hexagonal LuAgO2 (lutetium silver oxide) in #194 by r2SCAN meta-GGA (remark: without LO-TO splitting) => highest phonon wavenumber at q = 0 (without LO–TO splitting) 661 cm-1